Q: What does MACE-MPA-0 (machine-learned potential) give for PdSi4 in Ccce (remark: doubtful: it relaxed to a cell whose proportions differ from the given one's by over 8%)?
A: The formation enthalpy is 0.0 eV/atom.

Q: What does r2SCAN give for HfRu2TiN2 in Pm?
A: The formation enthalpy is -0.7 eV/atom.